Calculated properties

Q: What does r2SCAN give for an ultrathin sheet of CdO6Sn5 (in-plane ε_xx = ε_yy = -1.6%)?
A: The strain energy is 4.328 meV/atom and the average in-plane stress σ_2D (+ tensile, − compressive) is -1.033 N/m.

As measured, MnSn2 (tetragonal, I4/mcm) has a formation enthalpy of -27.4 kJ/mol (298 K).
Task: estimate the RPA@PBEsol result for MnSn2 (P4/mmm) (remark: not the ground state; doubtful: it includes the strain energy of another functional's geometry).
Answer: formation energy from the elements 0.11 eV per atom

Q: What does BLYP+U give for C4H12Cl2CoN20 (P4nc)?
A: The theoretical electronic band gap is 0.00 eV.

Q: What does r2SCAN give for Al3Ti2W (Cmmm)?
A: The N(E) within ~0.2 eV of E_F is 0.652 states/eV per atom.

Task: estimate the r²SCAN+D3(BJ) result for AuCl3 (gold trichloride) (P2_1/c) (uniaxial strain ε = -0.5% along [100]).
Answer: theoretical lowest direct bandgap 1.479 eV

Task: estimate the r2SCAN result for In7NAs6 (R3m) (+1.6% biaxial strain in the (0001) plane, other dimensions held).
Answer: strain energy 5.581 meV/atom and average in-plane stress (tensile positive) 2.141 GPa

Q: What does r2SCAN give for KNbS2 (P-6m2) (remark: doubtful)?
A: The CBM effective mass is 0.92 m_0.

Task: estimate the PBEsol result for ZrRhPdPt (Pmmm).
Answer: N(E) within ~0.2 eV of E_F 0.743 states/eV per atom, average Fermi velocity 3.382 10⁵ m/s, G_VRH 110.3 GPa, modulus of elasticity (Hill average) 285.2 GPa, Poisson's ratio (Voigt–Reuss–Hill average) 0.293 and aggregate compressional wave velocity V_P 5.315 km s⁻¹

Task: estimate the r²SCANh result for Bi2NbRbSe6 (C2/m) (remark: doubtful).
Answer: theoretical lowest direct bandgap 0.793 eV

Task: estimate the MS0 result for LiO3 (lithium ozonide) (Imm2) (shear strain of +3.6% between the [010] and [100] directions).
Answer: N(E) within ~0.2 eV of E_F 0.200 states/eV per atom, average Fermi velocity 3.362 10⁵ m/s, strain energy 1.121 meV/atom and shear stress 1.022 GPa

Task: estimate the MS1 result for CoNi (R-3m).
Answer: formation energy from the elements 0.00 eV per atom

Q: What does MACE-MPA-0 (machine-learned potential) give for CrNi7 (Fm-3m)?
A: The volume is 11.1 A^3/atom.